Compound; System; Functional; Remark; net areal density of Pt atoms added per cycle at 400 °C [atoms/nm²]
thermal ALD of Pt on Pt(111) using Pt(acac)2 and H2O2; doses: 10 Pa for 2 s then 100 Pa for 10 s, with 5 s purges, acac: acetylacetonate; a mean-field microkinetic model on optB88-vdW//rev-vdW-DF2 (worse than guessing on published processes); "this model missed its lab check; the model has no sink for the precursor's carbon, so any that stays limits growth; saturation is unsure, as dense layers rebuild the surface; unlimited, CVD-like growth from an endless supply of gas, with solid C favoured"; 3.7